## BaAl2Ge2 in I4/mmm, (101) slab, 4.0 Å thick film
DFT (LDA) results
remark: doubtful: it includes the strain energy of another functional's geometry
γ_surf: 0.95 J/m²

## Ca3Mg4Sc in P4/mmm, (110) surface, 5.3 Å film
MS-B86bl results
remark: doubtful: it includes the strain energy of another functional's geometry
γ_surf: 0.62 J/m²

## HfZr2Ti2N5 in Immm, (010) slab, 8.9 Å thick film
r2SCAN+SOC results
remark: doubtful: it includes the strain energy of another functional's geometry
γ_surf: 1.55 J/m²

## CaMg5P4 in P-3m1, (11-20) slab, 6.3 Å thick film
DFT-r2SCAN results
γ_surf: 1.04 J/m²